With HSE06, we obtain for VNi2Ga intermetallic [P4/mmm] a DOS within ~0.2 eV of EF of 0.553 states/eV per atom and a ⟨vF⟩ of 5.299 10⁵ m/s.
With HSE06, we obtain for Mo4Cu3 [Fmmm] (+2.4% uniaxial strain along [001]) a DOS within ~0.2 eV of EF of 0.582 states/eV per atom.
With r2SCAN+rVV10, we obtain for Lu3ScGe4 (lutetium scandium germanide) [Cm] a DOS within ~0.2 eV of EF of 0.408 states/eV per atom.
Calculations on Mo3W3Si2 (molybdenum tungsten silicide) [R32] (biaxial ε∥ = +2%, (0001) plane) with r2SCAN yield a DOS within ~0.2 eV of EF of 0.450 states/eV per atom, an E_strained − E_unstrained of 16.62 meV atom⁻¹ and a mean in-plane stress (negative in compression) of 8.849 GPa.